Simulation summary

Within r2SCAN, Cu$_{3}$Se$_{2}$TaTe$_{2}$ in No. 35 is found to have a theoretical density of 6.61 g/cc, an energy relative to the most stable decomposition products of 2 meV per atom and a cohesive energy (E$_{coh}$) of 4.12 eV atom⁻¹.